Rh8Pt2Al (C2/m) | r²SCAN | small-sphere absorption in water over the 400–700 nm range 8.5 μm²/μm³ | small-sphere absorption in water over the 700–1350 nm range 1.6 μm²/μm³
AuLaN (P4/nmm) | r²SCAN | small-sphere absorption in water over the 400–700 nm range 15 μm²/μm³ | small-sphere absorption in water over the 700–1350 nm range 10 μm²/μm³
HfIrAl2 (Cmcm) | r²SCAN | small-sphere absorption in water over the 400–700 nm range 17 μm²/μm³ | small-sphere absorption in water over the 700–1350 nm range 4.6 μm²/μm³
Al2Au2Ba3 (Immm) | r²SCAN | small-sphere absorption in water over the 400–700 nm range 31 μm²/μm³ | small-sphere absorption in water over the 700–1350 nm range 6.3 μm²/μm³
NaBiSn2S4 (Fmm2) | r²SCAN | small-sphere absorption in water over the 400–700 nm range 9.3 μm²/μm³ | small-sphere absorption in water over the 700–1350 nm range 2.5 μm²/μm³
HoCd2 (P6/mmm) | r²SCAN | small-sphere absorption in water over the 400–700 nm range 22 μm²/μm³ | small-sphere absorption in water over the 700–1350 nm range 6.6 μm²/μm³
ThCr2Si2-type Rh2BaAs2 | r²SCAN | small-sphere absorption in water over the 400–700 nm range 17 μm²/μm³ | small-sphere absorption in water over the 700–1350 nm range 9.5 μm²/μm³
RhLaSr2Ba (P4/mmm) | r²SCAN | small-sphere absorption in water over the 400–700 nm range 32 μm²/μm³ | small-sphere absorption in water over the 700–1350 nm range 9.1 μm²/μm³